crystal; system; method; remark; solution energy (taking up rock-salt CaO and giving off monoclinic HfO2) [eV per Ca]; doping-induced change in vacuum-level offset (absolute value) [eV]
t-HfO2 (101) slab in vacuum (P42/nmc, 6 cation layers); hkl for a 3.6 × 3.6 × 5.2 Å cell, bare, 1 × (Hf → Ca) and 1 V_O per 45 Å² cell, dopants mid-slab; r2SCAN+rVV10; "not checked against measurements; the doped film is only metastable"; -0.003; 0.24